DFT results

We ran DFT-PBEsol on ZrPtAl (P-62m) (remark: doubtful: the cells may differ in a second way, such as a distortion that only some of them made, so their differences needn't come from the stated change) and found that its density of states within about 0.4 eV of the Fermi energy is 0.611 states/eV per atom.